{"compound": "A-type La2O3", "system": "silicon-vacancy pair (Si_La–Va_O), charge +2, spin 1/2, on the O site with 6 La at a mean 2.73 Å, about Cs symmetry, nucleus: Si with 4 O at 1.65 to 1.68 Å, part of the defect, 6.0 Å from the atom with the most spin", "method": "hybrid DFT (HSE06)", "remark": "the isotropic part lacks core polarization", "²⁹Si Fermi contact term [MHz]": 1.06, "silicon-29 dipolar hyperfine coupling constant (A∥ − A_iso)/2 [MHz]": -0.21}
{"compound": "amorphous Ga-Zn oxide (Ga:Zn = 1:2)", "system": "O atom (neighbours Ga at 1.81 Å (which has 4 O), Zn at 1.91 Å (4 O), Zn at 1.93 Å (4 O); 3.76 Å from the defect) at an O vacancy (charge 0; the missing O was bonded to 2 Ga and 1 Zn; nearest metals Ga at 1.6 Å, Ga at 1.6 Å, Zn at 2.9 Å, Zn at 3.4 Å and Zn at 3.4 Å), 1 eV broadening, energy scale calibrated to ZnO's measured peak", "method": "r²SCAN with half a core hole", "remark": "not checked against measurements; a learned potential made the glass; includes a lasting rearrangement of the glass", "σ_peak (O K-edge absorption, 1st of 2 peaks) [Mb]": 1.45, "O K-edge XANES peak height (absolute cross section, 2nd of 2 peaks) [Mb]": 0.49}
{"compound": "NTi2", "space_group": "P42/mnm", "system": "zirconium diffusion via vacancies, replacing titanium, with a titanium-site vacancy as its partner", "method": "optB86b-vdW on r²SCAN geometries", "remark": "not checked against measurements", "E_b(solute–vacancy), with E_b > 0 for attraction [eV]": 0.18}
{"compound": "amorphous In-Ga-Zn oxide (In:Ga:Zn = 1:3:2)", "system": "O atom (bonded to 3 In and 1 Zn; 3.64 Å from the defect) at interstitial H (charge -1; as a hydroxyl; nearest metals Ga at 2.5 Å, Zn at 2.5 Å, Zn at 2.6 Å, Ga at 2.7 Å and In at 2.9 Å)", "method": "HSE06 on r²SCAN geometries", "remark": "such values missed their lab check; a learned potential made the glass; metals trap two of the electrons, and in HSE06 such forms are almost never as stable as charge +1; includes a lasting rearrangement of the glass", "¹⁷O quadrupolar coupling constant C_Q [MHz]": -1.74}